MgAl2GeN4 (Pmn21), temperature: 300 | Boltzmann equation in PET-MAD, on a structure that the potential relaxed and DFT didn't | directionally averaged lattice contribution to the thermal conductivity at room temperature (MLFF + BTE) 85.69 W m-1 K-1 | κ$_L$ along the highest-κ$_L$ direction (BTE, MLIP, 300 K) 87.65 W m-1 K-1 | LTC in the most thermally resistive direction at room temperature from the phonon Boltzmann equation with MLIP force constants 83.90 W m-1 K-1 | κ$_{ph}$ anisotropy ratio (max/min, 300 K, MLFF + BTE) 1.04 | isotropic average of κ$_l$ at room temperature in the absence of isotopic disorder (MLFF-based Boltzmann transport calculation) 93.55 W m-1 K-1 | average fractional linewidth Γ/ω at room temperature from the phonon BTE with an ML potential 0.30 %
Al4Sb3P (I-42m), temperature: 300 | Boltzmann equation in PET-MAD, on a structure that the potential relaxed and DFT didn't | directionally averaged lattice contribution to the thermal conductivity at room temperature (MLFF + BTE) 29.08 W m-1 K-1 | κ$_L$ along the highest-κ$_L$ direction (BTE, MLIP, 300 K) 29.99 W m-1 K-1 | LTC in the most thermally resistive direction at room temperature from the phonon Boltzmann equation with MLIP force constants 27.27 W m-1 K-1 | κ$_{ph}$ anisotropy ratio (max/min, 300 K, MLFF + BTE) 1.10 | isotropic average of κ$_l$ at room temperature in the absence of isotopic disorder (MLFF-based Boltzmann transport calculation) 29.75 W m-1 K-1 | average fractional linewidth Γ/ω at room temperature from the phonon BTE with an ML potential 0.50 %